tetragonal ScRuGa$_{5}$ (space group P4/mmm, No. 123) by MS1 => volume per atom 16.9 Å³ per atom
monoclinic ScSO (space group Cm, No. 8) by DFT-PBEsol => highest zone-center phonon frequency of the computed cell 642.1 cm^-1